Formula, Space group, Method, Cu local moment [μ_B], U local moment [μ_B]
FrCuUSe₃, Cmcm, r²SCAN+rVV10, -0.05, 2.01